Simulation summary

compound & space group & theory & result \\
\hline
ZnSnSeO$_6$ & P312 & SevenNet-l3i5 (machine-learned potential) & lowest zone-centre optic mode frequency (negative when imaginary) 83.54 cm^-1 \\
LiZrRhGe & F-43m & DFT (PBEsol) & Hill shear modulus 70.86 GPa; polycrystalline Young's modulus (Hill) 183.4 GPa; elastic stiffness c11 205.7 GPa; elastic stiffness c12 120.2 GPa; elastic stiffness c44 99.37 GPa \\